With r2SCAN, we obtain for NbCrSi in P-62m a DOS within ~0.2 eV of E$_{F}$ of 0.519 states/eV per atom.